DFT results

Compound  Space group  System  Theory  Remark  Result
Si(100)(2×1) with 0.5 ML OH and 0.5 ML H paired on each dimer, with OH confined to one side of the row  -  O atom (in a molecule with no bond to the surface; bonded to C and Si; accepting 2 H bonds from O) of intact adsorbed SiMe3(OMe), coverage 0.85 per nm²  r²SCAN on r²SCAN+rVV10 geometries  the surface is metastable, as it has a lower form  initial-state Bader charge of O (no core hole) -1.38 e; Bader charge on core-ionised O, counting the hole's positive charge -0.80 e; adsorbate Bader electron gain in the core-hole state (overstates charge transfer) 0.09
hydroxylated MgO(111) substrate with 13.1 × 10¹⁴ bridging OH groups/cm²  -  surface O atom (bonded to 3 Mg, and to B of the adsorbate; 0.3 Å above the adsorbate-free surface's top heavy atom) beside intact adsorbed BCl3, coverage 1.09 per nm²  r²SCAN on r²SCAN+rVV10 geometries  a bond of the surface opens  initial-state Bader charge of O (no core hole) -1.63 e; Bader charge on core-ionised O, counting the hole's positive charge -0.93 e
bixbyite-phase In2O3(111) after hydroxylation, with 3.4 OH/nm² in bridging positions  -  O atom (in C2H3O2; bonded to C, and to In of the surface; one of 2 alike) of the adsorbed product of the step OH* + AcOH → OAc* + H2O, coverage 0.56 per nm²  r²SCAN on r²SCAN+rVV10 geometries  the product may have lower forms  initial-state Bader charge of O (no core hole) -1.25 e; Bader charge on core-ionised O, counting the hole's positive charge -0.73 e; adsorbate Bader electron gain in the core-hole state (overstates charge transfer) 0.19; initial-state ΔBE(O 1s) range across like atoms (max − min) 0.06 eV
clean Cu2O(111)  -  O atom (bonded to H and C, and to Cu of the surface; donating an H bond to O) of intact adsorbed EtOH, coverage 0.81 per nm²  r²SCAN on r²SCAN+rVV10 geometries  another termination may be more stable; the surface is metastable, as it has a lower form; includes a rearrangement of the slab  initial-state Bader charge of O (no core hole) -1.20 e; Bader charge on core-ionised O, counting the hole's positive charge -0.81 e; adsorbate Bader electron gain in the core-hole state (overstates charge transfer) 0.25
hexagonal La2O3  P-3m1  Hf on La's site next to Si on La's site, charge +2, atom: O with 1 Si at 1.68 Å, 1 Hf at 2.17 Å and 2 La at 2.55 Å, 1.7 Å from the defect  r²SCAN  -  ground-state partial charge on oxygen from Bader analysis -1.53 e; defect-induced change in the Bader charge on oxygen -0.17 e
rutile TiO2  P42/mnm, no. 136  Ga substitutional on Ti complexed with a Ga substitutional on Ti, charge -2, atom: O with 1 Ti at 1.85 Å and 2 Ga at 1.95 Å, 2.0 Å from the defect  r²SCAN  -  ground-state partial charge on oxygen from Bader analysis -1.20 e; defect-induced change in the Bader charge on oxygen -0.03 e
baddeleyite-type HfO2  -  F substitutional on O complexed with a La substitutional on Hf, charge 0, on the O site with 3 Hf at 2.04 to 2.14 Å  r²SCAN  -  ⟨q_Bader⟩ over 2 O atoms at 3.7 Å from the defect centre -1.33 e; q_Bader(O) for one atom 3.8 Å from the defect center -1.35 e; q_Bader(O) for one atom 4.6 Å from the defect center -1.34 e; q_Bader(O) for one atom 4.8 Å from the defect center -1.34 e; q_Bader(O) for one atom 5.3 Å from the defect center -1.29 e
amorphous SiO2 capacitor with TaN(001) electrodes and 4.0 excess O atoms per nm²  -  O atom (bonded to 1 Si at 1.64 Å and 1 Ta at 1.91 Å with an angle of 134°; 2.5 Å from the defect's centre; 2.0 Å into the amorphous SiO2 from the electrode's outer plane) at an O vacancy (3.9 Å into the amorphous SiO2 from the electrode's outer plane) in a stack  r²SCAN  one small model of the interface  ground-state atoms-in-molecules (AIM) charge on O -1.41 e; electron gain on the core-hole atom in bands within about 1 eV of the Fermi level 0.00
tetragonal TiSrO3  -  Al substitutional on Ti complexed with a Nb substitutional on Ti, charge 0  r²SCAN  -  q_Bader(O) for one atom 0.0 Å from the defect center -1.41 e; ⟨q_Bader⟩ over 3 O atoms at 2.7 Å from the defect centre -1.41 e; Bader charge on a single O atom at 2.8 Å from the defect centre, the lower of 2 distinct values there -1.41 e; average Bader charge of 4 O atoms 2.8 Å from the defect center (higher-valued of 2 types at that distance) -1.31 e; Bader charge on a single O atom at 3.9 Å from the defect centre, the lower of 2 distinct values there -1.41 e; O QTAIM charge (single atom, 3.9 Å from the defect centre, higher-valued of 2 site types there) -1.32 e
α-quartz SiO2(10-10) (vicinal silanol density 7.6 nm⁻²)  -  surface O atom (bonded to H and Si, and to Zr of the adsorbate; donating an H bond to O; level with the adsorbate-free surface's top heavy atom) beside intact adsorbed ZrCl4, coverage 0.76 per nm²  r²SCAN on r²SCAN+rVV10 geometries  -  initial-state Bader charge of O (no core hole) -1.53 e; Bader charge on core-ionised O, counting the hole's positive charge -0.91 e
alpha-Al2O3  R-3c  Y on Al's site next to a vacancy of Al, charge -3  r²SCAN  -  q_Bader(O) for one atom 2.7 Å from the defect center -1.67 e; q_Bader(O) for one atom 3.0 Å from the defect center -1.54 e; q_Bader(O) for one atom 3.1 Å from the defect center -1.65 e; q_Bader(O) for one atom 3.5 Å from the defect center -1.64 e; q_Bader(Al) for one atom 3.9 Å from the defect center 2.51 e; q_Bader(O) for one atom 4.0 Å from the defect center -1.62 e
Si2N2O  Cmc21, no. 36  vanadium substitutional on Si, charge +1  r²SCAN  -  q_Bader(O) for one atom 1.7 Å from the defect center -1.28 e; ⟨q_Bader⟩ over 3 N atoms at 1.8 Å from the defect centre -1.86 e; ⟨q_Bader⟩ over 4 Si atoms at 3.0 Å from the defect centre 3.13 e; ⟨q_Bader⟩ over 2 Si atoms at 3.1 Å from the defect centre 3.12 e; ⟨q_Bader⟩ over 2 N atoms at 3.2 Å from the defect centre -2.30 e; q_Bader(Si) for one atom 3.3 Å from the defect center 3.12 e
clean GaAs(110)  -  O atom (bonded to C; one of 2 alike) of intact adsorbed CoCp(CO)2, coverage 0.74 per nm²  r²SCAN on r²SCAN+rVV10 geometries  -  initial-state Bader charge of O (no core hole) -1.16 e
clean Al(111)  -  O atom (in C5H7CuO2; bonded to C and Cu) of the adsorbed product of the step Cu(acac)2 → Cu(acac)* + acac*, coverage 0.91 per nm²  r²SCAN on r²SCAN+rVV10 geometries  the product may have lower forms  initial-state Bader charge of O (no core hole) -1.21 e; Bader charge on core-ionised O, counting the hole's positive charge -0.76 e; adsorbate Bader electron gain in the core-hole state (overstates charge transfer) 0.92
cubic Y2O3  -  Si substitutional on Y complexed with an O vacancy, charge +3, on the Y site with 6 O at 2.25 to 2.33 Å  r²SCAN  -  q_Bader(O) for one atom 1.5 Å from the defect center -1.60 e; q_Bader(O) for one atom 1.7 Å from the defect center -1.60 e; q_Bader(O) for one atom 1.9 Å from the defect center -1.58 e; q_Bader(Y) for one atom 2.8 Å from the defect center 2.17 e; q_Bader(O) for one atom 2.9 Å from the defect center -1.59 e; ⟨q_Bader⟩ over 2 Y atoms at 2.9 Å from the defect centre 2.16 e
ZrHfO4  Pc, no. 7  La substitutional on Hf complexed with H in an interstitial position, polar orthorhombic phase, Hf and Zr in alternate (001) planes, charge 0, atom: O with 2 Zr at 2.13 to 2.23 Å, 1 Hf at 2.17 Å and 1 La at 2.45 Å, 2.4 Å from the defect  r²SCAN  -  ground-state partial charge on oxygen from Bader analysis -1.35 e; defect-induced change in the Bader charge on oxygen -0.01 e
a-InGaZnO4 functionalized with OH at 6.9 groups/nm²  -  surface O atom (bonded to H and In, and to Hf of the adsorbate; 0.2 Å above the adsorbate-free surface's top heavy atom) beside the adsorbed product of the step O-HfCl3* + H2O → O-HfCl2(OH)* + HCl (earlier: HfCl4 binds at O-H and loses Cl as HCl), coverage 0.86 per nm²  r²SCAN on r²SCAN+rVV10 geometries  one small patch, and a learned potential made the glass; the surface is metastable, as it has a lower form; the product may have lower forms  initial-state Bader charge of O (no core hole) -1.32 e; Bader charge on core-ionised O, counting the hole's positive charge -0.83 e
hydroxylated wurtzite ZnO(0001) surface with 5.6 OH per nm² in bridge sites  -  surface O atom (bonded to H and 2 Zn; accepting an H bond from O; 0.1 Å above the adsorbate-free surface's top heavy atom; one of 2 alike) beside intact adsorbed HfCp(NMe2)3, coverage 0.92 per nm²  r²SCAN on r²SCAN+rVV10 geometries  the slab has an unscreened polarization field; partly dissociated, with a bond stretched by over 18%; a bond of the surface opens; less sure, as electrons probably drifted into a level that the hole pulls down  Bader charge on core-ionised O, counting the hole's positive charge -0.82 e
monoclinic ZrO2  P21/c, no. 14  C substitutional on O complexed with a Mg substitutional on Zr, charge -2, on the O site with 3 Zr at 2.05 to 2.16 Å  r²SCAN  -  q_Bader(O) for one atom 2.1 Å from the defect center -1.41 e; q_Bader(Zr) for one atom 2.2 Å from the defect center 2.52 e; q_Bader(O) for one atom 2.2 Å from the defect center -1.34 e; q_Bader(Zr) for one atom 2.3 Å from the defect center 2.44 e; q_Bader(O) for one atom 2.5 Å from the defect center -1.35 e; q_Bader(O) for one atom 2.7 Å from the defect center -1.35 e
monoclinic Ga2O3  -  Cl substitutional on O complexed with a Li substitutional on Ga, charge -1, on the Ga site with 4 O at 1.84 to 1.87 Å and the O site with 3 Ga at 1.84 to 1.94 Å, atom: O with 2 Ga at 1.78 to 1.83 Å and 1 Li at 1.81 Å, 1.8 Å from the defect  r²SCAN  -  ground-state partial charge on oxygen from Bader analysis -1.33 e; defect-induced change in the Bader charge on oxygen -0.03 e
hafnon (HfSiO4)  -  P substitutional on Si complexed with an Y substitutional on Hf, charge -2  r²SCAN  -  O QTAIM charge (single atom, 3.0 Å from the defect centre, higher-valued of 2 site types there) -1.44 e; q_Bader(Si) for one atom 3.1 Å from the defect center 3.13 e; q_Bader(O) for one atom 3.1 Å from the defect center -1.51 e; q_Bader(O) for one atom 3.6 Å from the defect center -1.51 e; q_Bader(Hf) for one atom 3.7 Å from the defect center 2.72 e; q_Bader(O) for one atom 3.9 Å from the defect center -1.46 e
β-Si3N4(0001) with 6.0 OH and 6.0 NH per nm²  -  O atom (bonded to N and Si of the surface; accepting an H bond from O) of adsorbed atomic O, coverage 0.67 per nm²  r²SCAN on r²SCAN+rVV10 geometries  the surface is metastable, as it has a lower form; a bond of the surface opens  initial-state Bader charge of O (no core hole) -1.00 e
an extra O atom in amorphous Ti38B25N37  -  in one cell, at the highest saddle of the easiest endless path, with nearby atoms B 1.39, Ti 1.92, Ti 1.99 Å away  r²SCAN  a learned potential made the glass  net Bader charge of the oxygen atom -1.44 e; est. partial vol. of O 4.3 Å^3; largest displacement magnitude among host atoms (on N) 0.50 Å
monoclinic HfO2(010) sandwiched between TiN(001) electrodes with an excess of 7.5 O atoms/nm²  -  O atom (bonded to 1 Al at 1.83 Å and 2 Hf at 2.02 to 2.19 Å; bonded to the added Al; 1.9 Å into the monoclinic HfO2(010) from the electrode's outer plane) at Al on Ti's site (in the electrode's outer plane) in a stack  r²SCAN  one small model of the interface  ground-state atoms-in-molecules (AIM) charge on O -1.46 e; electron gain on the core-hole atom in bands within about 1 eV of the Fermi level 0.00
(2×2)-O_fcc/Ir(111) at θ_O = 0.25  -  surface O atom (bonded to Ir, and to Si of the adsorbate; 0.8 Å above the adsorbate-free surface's top heavy atom) beside reacted SiMe2Cl2 (split into C2H6ClSi (on Ir and O) and Cl (on Ir)), coverage 0.98 per nm²  r²SCAN on r²SCAN+rVV10 geometries  other products may be lower  initial-state Bader charge of O (no core hole) -1.33 e; Bader charge on core-ionised O, counting the hole's positive charge -0.84 e
orthorhombic Hf0.5Zr0.5O2 thin film between (111)-oriented TiN electrodes  -  O atom (bonded to 1 Zr at 2.02 Å and 3 Ti at 2.09 to 2.11 Å; 3.0 Å from the defect's centre; 1.1 Å outside the electrode's outer plane that the polarization points towards) at interstitial N (1.4 Å outside the electrode's outer plane that the polarization points towards) in a stack  r²SCAN  one small model of the interface; the stack's own moments are left out  ground-state atoms-in-molecules (AIM) charge on O -1.35 e
zircon (ZrSiO4)  -  P substitutional on Si complexed with H in an interstitial position, charge 0  r²SCAN  -  ⟨q_Bader⟩ over 3 O atoms at 1.7 Å from the defect centre -1.43 e; q_Bader(O) for one atom 2.4 Å from the defect center -1.43 e; q_Bader(O) for one atom 2.6 Å from the defect center -1.47 e; q_Bader(Si) for one atom 2.7 Å from the defect center 3.18 e; q_Bader(Zr) for one atom 2.8 Å from the defect center 2.74 e; ⟨q_Bader⟩ over 2 O atoms at 2.8 Å from the defect centre -1.48 e
one additional O atom incorporated in an amorphous TaC matrix  -  in one cell, at the most stable site, with nearby atoms Ta 2.02, Ta 2.02, Ta 2.06 Å away  r²SCAN  a most stable site has a host atom moved to another place, and a lower one may have been missed; a learned potential made the glass  net Bader charge of the oxygen atom -1.25 e; est. partial vol. of O 3.8 Å^3; largest displacement magnitude among host atoms (on C) 5.10 Å
clean Cu(100)  -  O atom (in OH; bonded to H, and to 4 Cu of the surface; one of 2 alike) of reacted H2O2 (split into 2 × OH (on Cu)), coverage 0.99 per nm²  r²SCAN on r²SCAN+rVV10 geometries  other products may be lower  initial-state Bader charge of O (no core hole) -1.26 e; Bader charge on core-ionised O, counting the hole's positive charge -0.88 e; adsorbate Bader electron gain in the core-hole state (overstates charge transfer) 0.48